Computed values

compound	system	functional	shortest adsorbate-surface O(ads)···Ge(surf) contact (non-bonded) [Å]
EtOH adsorbed on Ge(100)-(2×1), with one H on each dimer atom	coverage 0.78 per nm², intact	r²SCAN+rVV10	3.27